Calculated properties

When fcc Ag is calculated with DFT (LDA), the DOS near EF (about ±0.2 eV) is 0.249 states/eV per atom and the average electron speed at the Fermi level is 14.71 10⁵ m/s. When TiVO4 in Pmc21 is calculated with LDA+U, the net spin moment is 0.17 μB/atom. We ran DFT-r2SCAN on the RuPtGeSi(001) surface in P21 (9.9 Å thick) and found that its mean nearest-neighbour distance is 2.372 Å, its film thickness measured between the outermost atomic centers is 9.389 Å and its shortest nearest-neighbor distance is 2.292 Å. When a 2D sheet of Al2InGaTeSe3 in Cm (4 monolayers) is calculated with optB88-vdW (remark: doubtful), the ionisation energy is 5.89 eV.